Calculated properties

formula & space group & functional & high-frequency dielectric constant (HSE06) \\
\hline
monoclinic HfO₅Cl₂ & C2/m & HSE06, on the structure from r²SCAN & 2.35 \\
LiZnAs & P63mc & HSE06, on the structure from r²SCAN & 11.11 \\
tuite (Ca₃P₂O₈) & - & HSE06, on the structure from r²SCAN & 2.93 \\
hexagonal BeLiKF₄ & P6₃ & HSE06, on the structure from r²SCAN+rVV10 & 1.77 \\
NaAgF4 & C2/m & HSE06, on the structure from r²SCAN & 2.49 \\
monoclinic CsBrClF & Cm & HSE06, on the structure from r²SCAN & 2.73 \\
LuBi(PO4)2 & P3221 & HSE06, on the structure from r²SCAN & 3.07 \\
Ruddlesden–Popper Ti₂Nd₂O₅S₂ & - & HSE06, on the structure from r²SCAN & 5.65 \\
rhombohedral SrGeN₂ & R-3m & HSE06, on the structure from r²SCAN+rVV10 & 7.02 \\
tetragonal Ti₂ZrO₆ & I-42d & HSE06, on the structure from r²SCAN & 5.22 \\
NaLi(NO3)2 & Pc & HSE06, on the structure from r²SCAN & 2.31 \\
monoclinic AlNaF₄ & P2₁/m & HSE06, on the structure from r²SCAN & 1.86 \\
CaBe2Cl6 & Cm & HSE06, on the structure from r²SCAN+rVV10 & 2.39 \\
orthorhombic CdTeO₃ & Pnma & HSE06, on the structure from r²SCAN & 4.27 \\
rhombohedral Au₃LiTe₂ & R-3m & HSE06, on the structure from r²SCAN+rVV10 & 7.90 \\
cubic PtBa₄Se₃ & Pm-3m & HSE06, on the structure from r²SCAN+rVV10 & 5.57 \\